Calculated properties

tetragonal NiAu$_{2}$Zn (P4/mmm, #123) | MACE-MPA-0 (machine-learned potential) | K$_{0}$ 137 GPa